Simulation summary

The (11-20) surface of AlBN2 (space group P3m1) (7.2 Å film) was studied in HSE06@PBE, where its calculated bandgap energy equals 3.63 eV. Within DFT-PBEsol, a neutral germanium vacancy (next to 3 Si and 1 Sn) in ordered Sn₀.₅Ge₀.₂₅Si₀.₂₅ (space group P3m1, no. 156) (32-atom cell) is found to have a DOS within ~0.4 eV of EF of 0.239 states/eV per atom. Within DFT-PBE, Ga₃InNAs₃ (space group Pmm2, no. 25) is found to have a cell length a of 3.958 Å, a b-axis length of 7.847 Å, a length of lattice vector c of 5.547 Å, a calculated density of 5.424 g cm⁻³, a nearest-neighbor distance averaged over all atoms of 2.258 Å and a mean shortest distance from Ga to any other atom of 2.146 Å. The (010) surface of PtPdTe4 (space group C2/m) (4.0 Å film) was studied in DFT-PBEsol, where its nearest-neighbor distance averaged over all atoms equals 2.559 Å, its separation of the film's two opposite outermost atomic planes equals 1.926 Å and its separation of the closest pair of atoms equals 2.543 Å. Within DFT-PBE, the YLuAsBi (11-20) surface (space group R3m, no. 160) (6.3 Å film) is found to have an E_vac − E_CBM of 3.89 eV. the BiSeCl (010) surface (space group Pnma, no. 62) (4.2 Å film) was studied in PBEsol+D3(BJ) (remark: doubtful: it includes the strain energy of another functional's geometry), where its specific surface energy equals 0.46 J m⁻². Within LAK, ZnMg₅O₆ (space group P31m, no. 157) (remark: doubtful: it includes the strain energy of another functional's geometry) is found to have a heat of formation of -2.76 eV per atom. An isolated sheet of Janus SnSSe (space group P3m1, no. 156) (3 layers) was studied in r2SCAN+D3(BJ) (remark: doubtful), where its E_vac − E_CBM equals 5.74 eV.